According to r²SCAN, Pd at the Σ5 (001) twist grain boundary in fcc Cu (one solute atom per 0.64 nm²) (remark: this method missed its lab check) has a ΔE_seg for the most stable segregation site, bulk Cu substitutional reference (negative = attractive) of -0.31 eV.